Simulation summary

| Crystal | Space group | Case | Method | Remark | Result |
|---|---|---|---|---|---|
| gas-phase reaction NbEtCl4 → NbCl4 + Et | - | - | ωB97M(2)//PBE0-D3(BJ) | not checked against measurements | reaction enthalpy for bond cleavage at 298 K 161.1 kJ/mol |
| gas-phase dissociative ionization e⁻ + Hf(EtCp)(NMe2) → Hf(EtCp) + NMe2⁺ + 2 e⁻ | - | - | r²SCAN-D4//ωB97X-D3(BJ) | not checked against measurements; a ground state's spin is unsure; the ion is taken intact, though it has a lower isomer | thermodynamic threshold energy at 0 K 12.35 eV |
| Ru | P63/mmc | Sn on Ru's site at the basal ⟨a⟩ edge dislocation, Burgers vector 1/3⟨11-20⟩, line along ⟨1-100⟩, glide plane (0001), one defect per 9.3 Å of line | r²SCAN on PBEsol geometries | this method missed its lab check in other metals | Eb to the dislocation, positive if attractive 2.05 eV |
| HfRe2 | P63/mmc | r2SCAN structure | r²SCAN + Boltzmann transport with a constant mean free path | this method missed its lab check; the bands' parts of the mean Hall coefficient nearly cancel, so unequal scattering could change even its sign | apparent Hall density at T = 295 K based on the magnitude of the average RH 8.17 ×10²² cm⁻³; ratio of Hall mobility to mean free path (in nm) at 295 K 0.632 cm2/V·s |
| aqueous cleavage of the Ti-N bond of Ti(OH)3-NHTi(OH)3 (a cluster model of the oxidised surface of a nitride of Ti) by water (helped by NH3) | - | hydrolytic pathway, 1 M etchant, 3 added explicit waters | r²SCAN-D4/SMD//B3LYP-D4 | this method missed its lab check; the metal has fewer neighbors than in many solids, so may react far more easily than its film; the metal may hold too few waters; ωB97M-V's barriers on metals are below measured ones; forms with a further bridge, which can be much lower, were left out | Gibbs free energy barrier at 25 °C (largest rise from the reactants or any preceding minimum) 22.0 kJ/mol; log10 of the Eyring rate constant per bond (s⁻¹) at 25 °C and 1 M etchant 8.9 |
| SiO2 on the polar faces of 4H-SiC | - | Si atom (bonded to 4 C at 1.84 to 1.87 Å; bonded to the added C; 3.5 Å into the 4H-SiC from the interface at the C face (000-1) of 4H-SiC) at interstitial C (charge +2; 5.3 Å into the 4H-SiC from the interface at the C face (000-1) of 4H-SiC) in a stack | r²SCAN ΔSCF on HSE06 geometries | atoms' shifts narrowly missed their lab check; one small model of the interface; the frozen core made Si's shifts 12% too large in test molecules | Si 2p binding energy minus its average over interior sites of the 4H-SiC without the defect 1.16 eV |
| gas-phase dissociative ionization e⁻ + Ru(chd) → Ru⁺ + chd + 2 e⁻ | - | chd: 1,3-cyclohexadiene | PBE0-D3(BJ)//ωB97X-D3(BJ) | not checked against measurements; an atom's spin-orbit lowering may be too small | thermodynamic threshold energy at 0 K 9.56 eV |
| reaction Rh(C2H4)2(Cp)* → Rh(C2H4)(Cp)* + C2H4* on Rh(111) precovered with 5.1 H per nm² | - | in-plane cell area 1.57 nm² | RPBE//rev-vdW-DF2 | a lower path, on which other bonds change too, may exist; only an estimate, as no saddle converged; the reactant is unbound in this method, so this means little | energy barrier for the surface reaction from the adsorbed initial state 0.92 eV |
| 3C-carborundum | F4̄3m | (P_Si–B_C) defect complex, lowest-energy structure taken separately for each charge | HSE | not checked against measurements | thermodynamic transition level ε(+1/0) relative to the valence band maximum at a hydrostatic volumetric strain of -1.5% 0.191 eV; thermodynamic transition level ε(+1/0) relative to the valence band maximum at a hydrostatic volumetric strain of +1.5% 0.183 eV; (+1/0) transition level above the valence band maximum under -2% biaxial (001) in-plane strain, for the lowest-energy orientation 0.217 eV; (+1/0) transition level above the valence band maximum under +2% biaxial (001) in-plane strain, for the lowest-energy orientation 0.111 eV; CTL (+1/0) from the valence band edge at -1% strain, [110] uniaxial loading, most favourable orientation 0.191 eV; CTL (+1/0) from the valence band edge at +1% strain, [110] uniaxial loading, most favourable orientation 0.162 eV |
| tBuOH adsorbed on fluorinated α-Al2O3(0001), with 15.3 bridging F per nm² | - | non-dissociative adsorption, θ = 0.73 nm⁻² | RPBE-D3//r²SCAN+rVV10 | not checked against measurements | electronic adsorption energy ΔE_ads, exothermic negative -0.30 eV |
| the gas-phase dissociative electron attachment e⁻ + BMe(NH2)2 → B(NH2)2⁻ + CH3 | - | - | B2GP-PLYP-D3(BJ)//ωB97X-D3(BJ) | not checked against measurements | thermodynamic threshold energy at 0 K 4.41 eV |
| α-quartz SiO2 | P3221 | Ga on Si's site, charge +1, spin 1, about C1 symmetry, nucleus: O with 2 Si at 1.60 to 1.64 Å, 2.48 Å from the atom with the most spin | PBEsol on HSE06 geometries | HSE06, which gave the structure, may spread the hole too far | isotropic hyperfine interaction with the oxygen-17 nucleus -4.06 MHz; ¹⁷O axial hyperfine parameter b with A∥ = a + 2b -9.29 MHz; ¹⁷O NQCC -4.08 MHz; integrated spin magnetization in the atom's Voronoi volume 0.113 electrons |
| an interstitial H2 molecule in amorphous Ga-Zn oxide (Ga:Zn = 2:1) | - | Fermi level at the conduction band minimum, against H2 gas | HSE | a learned potential made the glass; not checked against measurements | standard deviation of the formation energy of intact H₂ over void-adjacent sites in charge state 0 0.10 eV |
| gas-phase ion-pair formation e⁻ + nacnac → CH3NC(CH3)CHC(CH3)N⁺ (rearranged) + CH3⁻ + e⁻ | - | parent molecule: the neutral radical of the N,N'-dimethyl-2,4-pentanediiminato ligand | r²SCAN-D4//ωB97X-D3(BJ) | not checked against measurements | thermodynamic threshold energy at 0 K 8.43 eV |
| amorphous HfO₂ surface with 6.7 OH nm⁻² | - | etch step *Hf + *OH + HI(g) → *Hf-I + H2O(g) (HI turning OH into H2O), surface area of 1.19 nm² per cell | r²SCAN+rVV10 | not checked against measurements; no saddle was found; one patch of a glass that a learned potential made | reaction barrier with respect to the path's starting point 0.00 eV; effective barrier including desorption, defined as the largest rise from any state to a later state 0.85 eV |
| gaseous SiMe3I | - | name: iodotrimethylsilane | ωB97M-V//ωB97X-D3(BJ) | not checked against measurements; spin-contaminated; the ion is at best metastable | VDE (fragmented anion, loosely held together) 3.25 eV |